Calculated properties

| Compound | Symmetry | Case | Functional | Remark | Result |
|---|---|---|---|---|---|
| amorphous GaZnO_x (Ga/Zn = 5/1) | - | O atom (bonded to 3 Ga at 1.85 to 1.95 Å) (the higher in coupling of 2 such), undefected host, quenched structure no. 8 | HSE06 on r²SCAN geometries | such values missed their lab check; a learned potential made the glass | ¹⁷O quadrupole coupling constant (C_Q) 5.60 MHz |
| HfZrO4 | Pc | W on Hf's site next to a vacancy of Zr, polar orthorhombic phase, Hf and Zr in alternate (001) planes, charge -1, spin 1/2, about C1 symmetry, nucleus: O with 1 Hf at 2.12 Å, 1 Zr at 2.13 Å and 1 O at 2.22 Å, with the most spin | r²SCAN on HSE06 geometries | this charge is never the stable one | ¹⁷O quadrupole coupling constant -12.8 MHz; ∫(ρ↑ − ρ↓) dV over the atom's Voronoi cell 0.778 electrons |
| Ga2O3 with an amorphous structure | - | Ga atom (with a share of the trapped electrons; neighbours O at 1.93, 1.96, 1.98 and 1.98 Å; nearest metal Ga at 2.53 Å; 1.55 Å from the defect) at an O vacancy (charge 0; the missing O was bonded to 3 Ga; nearest metals Ga at 1.4 Å, Ga at 1.5 Å, Ga at 2.3 Å, Ga at 3.3 Å and Ga at 3.3 Å) | r²SCAN ΔSCF | not checked against measurements; a learned potential made the glass | Ga 2p XPS binding energy shift vs. the mean over Ga atoms in the defect-free film -0.31 eV |
| 4H-silicon carbide | - | complex of an As atom occupying a Si lattice site and a Si-site vacancy, ground-state configuration in each charge state | DFT (r2SCAN) | not checked against measurements | minimum eigenvalue of the elastic dipole tensor P(q = -3), electron chemical potential at the VBM (positive for a defect that expands the host) 6.6 eV; elastic dipole tensor, middle principal component, q = -3, E_F at VBM, positive if the defect expands the lattice 7.3 eV; largest principal elastic dipole component, q = -3, Fermi level referenced to and set at the VBM (positive sign for lattice dilation) 16.3 eV |
| GaN | P63mc | Se on N's site at the threading edge (a-type) dislocation, Burgers vector 1/3⟨11-20⟩, line along [0001], glide plane (1-100), core structure: 8 ring, one defect per 10.4 Å of line | dielectric-dependent r²SCAN hybrid on r²SCAN geometries | the same calculation in r2SCAN missed its lab check in Si; the clean core has a lower form, which was corrected for; the core shifts or is rebuilt, so it depends on the defects' spacing | binding energy to the dislocation in charge state +1 (positive = attractive) 2.82 eV |
| slab model of the antipolar orthorhombic Pbca HfO2 (201) surface (free-standing, 8 cation layers) | - | Miller indices referred to a 10.0 × 5.2 × 5.0 Å cell, 3 H2O adsorbed per 74 Å² surface cell on each side | r²SCAN+rVV10 | this method missed its lab check | surface energy (mean of both faces, relative to the crystal and free H2O at 0 K) 0.72 J m-2; E_ads per H2O on the clean slab (negative if exothermic) -1.948 eV |
| the gas-phase reaction W(CO)5(NMe3) → W(CO)5 + NMe3 | - | - | a collision-limit estimate on r²SCAN-D4//PBE0-D3(BJ) | not checked against measurements | log10 of the upper-bound first-order rate constant (s⁻¹) in the high-pressure limit at 200 °C 2.4; log10 of the upper-bound first-order rate constant (s⁻¹) in the high-pressure limit at 300 °C 5.2; log10 of the upper-bound first-order rate constant (s⁻¹) in the high-pressure limit at 400 °C 7.2 |
| Ru(MeCp)2 adsorbed on Ru(0001) precovered with 7.5 CO per nm² | - | 1.59 nm² cell | RPBE//rev-vdW-DF2 | the same calculation in rev-vdW-DF2 missed its lab check on clean surfaces | adsorbate binding energy (negative = attractive) 1.68 eV; adsorption energy penalty vs. the clean surface (positive = weaker binding) 1.19 eV |